Si(100)-(2×1), with one H on each dimer atom, reaction Si-H* + AlH3(NMe3) → Si-AlH2(NMe3)* + H2 (ligand exchange on a hydrogen-ended surface), 1.18 nm² cell by r²SCAN+rVV10 → d(Al–Si) of the new bond in the product 2.47 Å